Calculated properties

r²SCAN+rVV10 predicts that one He atom in amorphous Y2O3 (at one cell's bottleneck, in a ring of 3 Y and 3 O atoms, centred 1.68 Å from the nearest atom of the undisturbed glass, closest contact He to O 2.08 Å, at the transition state) (remark: a learned potential made the glass; bonds of the glass change) has a QTAIM charge of He of -0.05 e, a maximum displacement d_max of any glass atom of 0.90 Å and an E_strain (glass) of 0.31 eV.
r²SCAN+rVV10 predicts that one He atom in amorphous-phase In₂O₃ (at rest in the lowest-energy site of one cell, centered 2.16 Å from the nearest atom of the pristine glass, shortest contact He–O 2.27 Å) (remark: a learned potential made the glass) has a QTAIM charge of He of -0.04 e, a maximum displacement d_max of any glass atom of 0.11 Å and an E_strain (glass) of 0.05 eV.